Task: estimate the DD-RSH-CAM result for the point defect Mo_Ti in ordered PbZr0.5Ti0.5O3 (R3m) (remark: a charge may not be stable; the carriers may be the host's own; a further charge may be stable).
Answer: lowest stable net charge -2 e

Q: What does HSE give for the point defect B_i in bromellite (BeO) (remark: a lower state may be missing; this method missed its lab check)?
A: The lowest stable net charge is -3 e.

Q: What does HSE give for the point defect Re_C in 3C-CSi (remark: a further charge may be stable)?
A: The lowest stable net charge is 0.00 e.

Task: estimate the DD-RSH-CAM result for the point defect Zr_Al in Al5O12Y3 garnet (Wyckoff 16a site, 6-fold coordinated by O, mean neighbour distance 1.92 Å) (remark: a lower state may be missing; the carriers may be the host's own; a charge may not be stable; a further charge may be stable; this method missed its lab check).
Answer: lowest stable net charge -1 e

Q: What does HSE give for interstitial B in C (Fd-3m) (remark: a lower state may be missing; the guest may have taken a host atom's site; this method missed its lab check)?
A: The lowest stable net charge is -2 e.

Task: estimate the r2SCAN with HSE06 band edges result for the point defect Ni_i in hexagonal La2O3 (remark: a lower state may be missing; a further charge may be stable).
Answer: lowest stable net charge -2 e

Task: estimate the HSE result for the point defect Sn_W in 2H-Se2W.
Answer: lowest stable net charge -2 e

Task: estimate the r2SCAN with HSE06 band edges result for the point defect Pt_Zn in zincite (OZn).
Answer: lowest stable net charge -1 e

Q: What does DD-RSH-CAM give for the point defect As_Mo in rhombohedral MoS2 (remark: a charge may not be stable; this method missed its lab check)?
A: The lowest stable net charge is -2 e.

Task: estimate the DD-RSH-CAM result for the point defect Al_i in beta-MoSi2 (P6222) (remark: a further charge may be stable; a lower state may be missing; this method missed its lab check).
Answer: lowest stable net charge 0.00 e

Q: What does DD-RSH-CAM give for the point defect B_i in CN4Si2 (Aea2) (remark: a lower state may be missing; a further charge may be stable; the carriers may be the host's own; a charge may not be stable; this method missed its lab check)?
A: The lowest stable net charge is -3 e.

Task: estimate the HSE result for the point defect Si_Ti in tetragonal BaO3Ti (P4mm) (remark: the perfect host is probably unstable at 0 K).
Answer: lowest stable net charge 0.00 e

Q: What does DD-RSH-CAM give for the point defect Cr_Si in sinoite (N2OSi2) (remark: a further charge may be stable; the carriers may be the host's own; a charge may not be stable; this method missed its lab check)?
A: The lowest stable net charge is -4 e.

Task: estimate the HSE result for the point defect Bi_Ta in B-O5Ta2 (C2/c).
Answer: lowest stable net charge -2 e

Q: What does DD-RSH-CAM give for the point defect F_i in ordered Hf0.5Zr0.5O2 (P-1) (atomically ordered alloy) (remark: a lower state may be missing; this method missed its lab check)?
A: The lowest stable net charge is -1 e.

Task: estimate the HSE result for vanadium substituting for calcium in cubic CaF2 (remark: this method missed its lab check).
Answer: lowest stable net charge -1 e